DFT results

formula, space group, theory, remark, energy of mixing from PbSn2Te3 and PbSn2Se3 in the Immm structure [meV/atom]
Pb2Sn4TeSe5, C2, PBE0+SOC, doubtful: it includes the strain energy of another functional's geometry, -7.104